Calculated properties

At the r2SCAN meta-GGA level, Ba6Ag5Ga (No. 12) shows a density of states within about 0.4 eV of the Fermi level of 0.760 states/eV per atom.
According to r2SCAN meta-GGA, Hf substituting for Ti in TiAu2 (I4/mmm) (1 in 9) has a density of states within about 0.4 eV of the Fermi level of 0.487 states/eV per atom, a spin polarisation near the Fermi level of 42.40 %, a net spin moment of the cell of 4.761 μB and a largest spin moment on one atom of 0.589 μB.